Calculated properties

gas-phase reaction Rh(EtCp)(chd) + NH3 → Rh(NH2)(chd) + EtCpH, chd: 1,3-cyclohexadiene by CCSD(T)//PBE0-D3(BJ) (remark: not checked against measurements; the saddle lies below the separated products; the barrier from the reactants' complex may be much higher) => ΔH‡ (298 K), one step, relative to separated reactants 171.0 kJ/mol
gas-phase reaction MoF6 + SiH(NH2)3 → MoHF5 + SiF(NH2)3, second reactant: a molecular model of a hydride on nitride; surface modeled: silicon nitride by ωB97M-V//ωB97X-D3(BJ) (remark: not checked against measurements) => ΔH‡ (298 K, singlet path, vs. separated reactants) 27.9 kJ/mol
the gas-phase reaction HfCl4 + Si(OH)(NH2)3 → Hf(OSi(NH2)3)Cl3 + HCl, second reactant: a molecular model of a silanol on nitride; surface modeled: silicon nitride by PBE0-D3(BJ)//ωB97X-D3(BJ) (remark: not checked against measurements; the saddle lies below the separated products; another of the model's groups binds in the highest saddle, which may lie too low) => ΔH‡ (298 K, singlet path, vs. separated reactants) -54.0 kJ/mol
protonolysis reaction Al(CH3)3(g) + CH3OH(g) → Al(CH3O)(CH3)2(g) + CH4(g) by CCSD(T)//ωB97X-D3(BJ) (remark: the same calculation in ωB97M-V missed its lab check on activation energies) => ΔH‡ (298 K, singlet path, vs. separated reactants) -19.8 kJ/mol
protonolysis reaction TiCl4(g) + HI(g) → TiCl3I(g) + HCl(g) by PBE0-D3(BJ)//ωB97X-D3(BJ) (remark: the same calculation in ωB97M-V missed its lab check on activation energies) => ΔH‡ (298 K, singlet path, vs. separated reactants) 49.2 kJ/mol
the gas-phase reaction SiCl(CH3)3 + SiF(OSiH3)3 → SiF(CH3)3 + SiCl(OSiH3)3, second reactant: a molecular model of a fluoride; surface modeled: silica by ωB97M-V//ωB97X-D3(BJ) (remark: not checked against measurements) => ΔH‡ (298 K, singlet path, vs. separated reactants) 142.1 kJ/mol
protonolysis reaction Co(CH2CHCH2)(CO)3(g) + HCOOH(g) → Co(HCOO)(CO)3(g) + CH3CHCH2(g) by ωB97M-V//ωB97X-D3(BJ) (remark: this method missed its lab check on activation energies) => transition-state enthalpy relative to the separated reactants at 298 K for the triplet pathway 62.7 kJ/mol
gas-phase reaction AlMeCl2 + HF → AlFCl2 + CH4 by ωB97M(2)//PBE0-D3(BJ) (remark: not checked against measurements; the reactants first form a complex; the barrier from the reactants' complex may be much higher) => ΔH‡ (298 K), one step, relative to separated reactants -12.7 kJ/mol
gas-phase reaction WO2(OiPr)2 → WO2H(OiPr) + Me2CO by PBE0-D3(BJ) (remark: not checked against measurements) => ΔH‡_298K for a single step 179.1 kJ/mol, ΔS‡ (298 K, 1 bar), one step -2 J/(mol K)
the gas-phase reaction TiCp(OMe)3 + NH3 → Ti(NH2)(OMe)3 + CpH by PBE0-D3(BJ) (remark: not checked against measurements; the barrier from the reactants' complex may be much higher) => ΔH‡ (298 K), one step, relative to separated reactants 106.6 kJ/mol, activation entropy at 298 K and 1 bar for a single step, relative to separated reactants -140 J/(mol K)
gas-phase abstraction Ir(EtCp)(cod) + H → Ir(cyclo[C(CH2CH2)CHCHCHCH])(cod) + H2, cod: 1,5-cyclooctadiene by PW6B95-D3(BJ)//ωB97X-D3(BJ) (remark: the same calculation in ωB97M-V missed its lab check on activation energies) => ΔH‡ (298 K, doublet path, vs. separated reactants) 28.7 kJ/mol
the gas-phase reaction Sc(acac)3 → Sc(acac)2(CH3) + CH3C(O)CHCO, acac: acetylacetonate by RPBE//ωB97M-V (remark: the same calculation in ωB97M-V missed its lab check on main-group barriers; a bond opens before this saddle, over an unknown barrier) => activation enthalpy ΔH‡ at 298 K, one step 287.4 kJ/mol
the gas-phase reaction ZnMe(NEtMe) → ZnMe(NHMe) + C2H4 by ωB97M(2)//PBE0-D3(BJ) (remark: not checked against measurements) => ΔH‡_298K for a single step 267.1 kJ/mol
gas-phase reaction Te(NEtMe)2 → Te(NHMe)(NEtMe) + C2H4 by ωB97M-V//PBE0-D3(BJ) (remark: not checked against measurements) => ΔH‡_298K for a single step 270.2 kJ/mol, single-step barrier height in Gibbs free energy at 298 K and 1 bar 271 kJ/mol, single-step barrier height in Gibbs free energy at 500 K and 1 bar 271 kJ/mol, single-step barrier height in Gibbs free energy at 700 K and 1 bar 271 kJ/mol
gas-phase reaction Zr(OEt)4 → Zr(OH)(OEt)3 + C2H4 by CCSD(T)//PBE0-D3(BJ) (remark: not checked against measurements) => ΔH‡_298K for a single step 279.5 kJ/mol
gas-phase reaction Si(CH3)3(OCH(CH2N(CH3)2)(CH3)) → CH3CHCHN(CH3)CH3 + Si(CH3)3(OH) by rev-vdW-DF2//PBE0-D3(BJ) (remark: the same calculation in ωB97M-V missed its lab check on main-group barriers) => activation enthalpy ΔH‡ at 298 K, one step 221.5 kJ/mol
the gas-phase reaction Te(NMe2)2 + NH3 → Te(NH2)(NMe2) + HNMe2 by CCSD(T)//PBE0-D3(BJ) (remark: not checked against measurements; the barrier from the reactants' complex may be much higher) => ΔH‡ (298 K), one step, relative to separated reactants 77.2 kJ/mol
gas-phase reaction Ti(NMe2)3(OMe) → TiH(NMe2)3 + HCHO by PBE0-D3(BJ) (remark: not checked against measurements; the saddle lies below the separated products) => ΔH‡_298K for a single step 243.0 kJ/mol, ΔS‡ (298 K, 1 bar), one step -29 J/(mol K)
the gas-phase reaction Si(vinyl)Cl3 → SiHCl3 + C2H2 by ωB97M-V//PBE0-D3(BJ) (remark: not checked against measurements) => ΔH‡_298K for a single step 376.1 kJ/mol, single-step barrier height in Gibbs free energy at 298 K and 1 bar 378 kJ/mol, single-step barrier height in Gibbs free energy at 500 K and 1 bar 378 kJ/mol, single-step barrier height in Gibbs free energy at 700 K and 1 bar 378 kJ/mol
gas-phase reaction WHF4 → WF3 + HF by ωB97M-V//PBE0-D3(BJ) (remark: not checked against measurements; the products need a change of spin) => ΔH‡_298K for a single step 192.1 kJ/mol, single-step barrier height in Gibbs free energy at 298 K and 1 bar 190 kJ/mol, single-step barrier height in Gibbs free energy at 500 K and 1 bar 189 kJ/mol, single-step barrier height in Gibbs free energy at 700 K and 1 bar 189 kJ/mol
the gas-phase reaction BHI2 → BI + HI by r²SCAN-D4//PBE0-D3(BJ) (remark: the same calculation in ωB97M-V missed its lab check on main-group barriers; the saddle lies below the separated products) => activation enthalpy ΔH‡ at 298 K, one step 345.5 kJ/mol
gas-phase formation of Mo(SiCl3)Cl4 and HCl from MoCl5 and SiHCl3 by silylation by PW6B95-D3(BJ)//ωB97X-D3(BJ) (remark: not checked against measurements) => ΔH‡ (298 K, doublet path, vs. separated reactants) 97.1 kJ/mol
gas-phase abstraction Rh(EtCp)(chd) + H → Rh(cyclo[C(CHCH3)CHCHCHCH])(chd) + H2, chd: 1,3-cyclohexadiene by PW6B95-D3(BJ)//ωB97X-D3(BJ) (remark: the same calculation in ωB97M-V missed its lab check on activation energies) => ΔH‡ (298 K, doublet path, vs. separated reactants) 6.4 kJ/mol
gas-phase reaction TaEt5 + HF → TaEt4F + C2H6 by CCSD(T)//PBE0-D3(BJ) (remark: not checked against measurements; the reactants first form a complex; the barrier from the reactants' complex may be much higher) => ΔH‡ (298 K), one step, relative to separated reactants -3.1 kJ/mol